Within DFT (r2SCAN), CuNb<sub>2</sub>Ti (P4/nmm) is found to have a resistivity at 300 K of a square wire 8 nm wide in r2SCAN of 42.6 μΩ cm.

ordered Mg<sub>0.5</sub>Hg<sub>0.5</sub>O (R-3m) was studied in r2SCAN with independent particles and HSE06's gap, at 589 nm, where its birefringence at 589 nm, if that lies below the direct gap equals 0.409 and its refractive index at 589 nm, if that lies below the direct gap equals 2.32.